DFT results

InZn2Au5Ag2 [P4/mbm, tetragonal]
functional: r²SCAN
unscreened free-carrier plasma energy ħω_p: 6.47 eV
minimum Drude plasma frequency over polarization directions: 5.96 eV
quasi-static Q_LSPR (−ε1/ε2) at 633 nm: 1.5
total solar absorptance of an opaque surface: 20 %
light transmittance τv of a 10 nm layer: 28 %
bandwidth of hyperbolic dispersion: 0.00 eV

AlAu2Sr2 [C2/m, monoclinic]
functional: r²SCAN
unscreened free-carrier plasma energy ħω_p: 2.99 eV
minimum Drude plasma frequency over polarization directions: 2.21 eV
energy of the lowest plasmon mode: 8.52 eV
quasi-static Q_LSPR (−ε1/ε2) at 633 nm: 0.66
total solar absorptance of an opaque surface: 37 %
light transmittance τv of a 10 nm layer: 39 %

Rh3V12Si [Pmmm, orthorhombic]
functional: r²SCAN
unscreened free-carrier plasma energy ħω_p: 2.51 eV
minimum Drude plasma frequency over polarization directions: 1.67 eV
energy of the lowest plasmon mode: 16.67 eV
quasi-static Q_LSPR (−ε1/ε2) at 633 nm: 0.21
total solar absorptance of an opaque surface: 32 %
light transmittance τv of a 10 nm layer: 11 %

Ni6AgAl [P4/mmm]
functional: r²SCAN
unscreened free-carrier plasma energy ħω_p: 5.06 eV
minimum Drude plasma frequency over polarization directions: 4.88 eV
quasi-static Q_LSPR (−ε1/ε2) at 633 nm: 0.62
total solar absorptance of an opaque surface: 30 %
light transmittance τv of a 10 nm layer: 25 %
bandwidth of hyperbolic dispersion: 0.00 eV

Cd3Ca5 [P4/mmm, tetragonal]
functional: r²SCAN
unscreened free-carrier plasma energy ħω_p: 4.80 eV
minimum Drude plasma frequency over polarization directions: 4.63 eV
energy of the lowest plasmon mode: 8.64 eV
quasi-static Q_LSPR (−ε1/ε2) at 633 nm: 2.6
total solar absorptance of an opaque surface: 28 %
light transmittance τv of a 10 nm layer: 62 %

SnPdTe4 [P2/m, monoclinic]
functional: r2SCAN+rVV10
unscreened free-carrier plasma energy ħω_p: 4.55 eV
minimum Drude plasma frequency over polarization directions: 4.19 eV
energy of the lowest plasmon mode: 17.16 eV
quasi-static Q_LSPR (−ε1/ε2) at 633 nm: 0.91
total solar absorptance of an opaque surface: 28 %
light transmittance τv of a 10 nm layer: 22 %

AgNb5 [Cmmm, orthorhombic]
functional: r²SCAN
unscreened free-carrier plasma energy ħω_p: 5.04 eV
minimum Drude plasma frequency over polarization directions: 4.78 eV
energy of the lowest plasmon mode: 13.17 eV
quasi-static Q_LSPR (−ε1/ε2) at 633 nm: 0.36
total solar absorptance of an opaque surface: 32 %
light transmittance τv of a 10 nm layer: 17 %

Ga4Pd7La3 [C2/m, monoclinic]
functional: r²SCAN
unscreened free-carrier plasma energy ħω_p: 3.30 eV
minimum Drude plasma frequency over polarization directions: 2.49 eV
energy of the lowest plasmon mode: 12.45 eV
quasi-static Q_LSPR (−ε1/ε2) at 633 nm: 0.05
total solar absorptance of an opaque surface: 42 %
light transmittance τv of a 10 nm layer: 29 %